Simulation summary

Q: What does r²SCAN+rVV10 give for the tetragonal ZnPbLi2S4(1 0 0) surface in I-4?
A: The semilocal ionisation energy is 5.96 eV and the semilocal electron affinity is 4.46 eV.

Q: What does r²SCAN+U give for a neutral oxygen vacancy defect in trigonal MnLaSbO6 in P312?
A: The change of the net moment by a vacancy is 0.00 μB.

Task: estimate the r2SCAN result for Mg2FeIr2 in P4/nmm.
Answer: bulk modulus 115 GPa

Q: What does r2SCAN give for rhombohedral HfAcN2 in R-3m?
A: The magnetic moment is 0.0 μB/atom.

Task: estimate the r2SCAN result for Hf12CdPbGe4C6 in P-6.
Answer: magnetic moment 0.0 μB/atom

Q: What does r²SCAN+rVV10 give for tetragonal HgNa8Te4 in P4/mmm?
A: The formation energy is -1.0 eV/atom.

Task: estimate the r2SCAN result for the cubic antiperovskite BiBa3N(1 1 0) surface.
Answer: surface energy 0.5 J/m2

Task: estimate the r2SCAN result for tetragonal IrLaSi3 in I4mm.
Answer: density 7.60 g/cm³, energy above competing phases -60 meV/atom, cohesive energy 5.91 eV/atom and states at Fermi level 0.31 per eV per atom

Task: estimate the PBEsol result for orthorhombic NiTaB2 in Cmcm.
Answer: magnetic moment 0.0 μB/atom

Task: estimate the r2SCAN result for tetragonal Zr6GeSi in P-4.
Answer: mean energy of a set of vacancies 2.43 eV

Task: estimate the r2SCAN result for TlV5S10 in Cm (remark: the magnetic order is undecided).
Answer: magnetic moment 0.4 μB/atom

Task: estimate the r2SCAN result for rhombohedral NdNaS2 in R-3m.
Answer: bulk modulus 45 GPa

Task: estimate the r²SCAN+rVV10 result for triclinic ReCo3Ag4Te16 in P-1 (remark: the magnetic order is undecided).
Answer: largest atomic moment 0.79 μB, magnetisation 0.01 T and size of the spin polarisation at Fermi level 18 %

Q: What does r²SCAN+rVV10 give for tetragonal Sn2HgMgP4 in I-4?
A: The binding energy of a hydrogen-like donor is 6.8 meV, the orbital radius of a hydrogen-like donor is 77.1 Å and the static permittivity that screens a point charge is 13.8.

Q: What does r2SCAN give for monoclinic Mo2Zn2MgO9 in P21/m?
A: The density is 3.98 g/cm³, the energy above competing phases is 17 meV/atom and the cohesive energy is 5.10 eV/atom.

Q: What does r²SCAN+rVV10 give for rhombohedral Sn7CsSe14 in R-3?
A: The volume is 36 Å³/atom.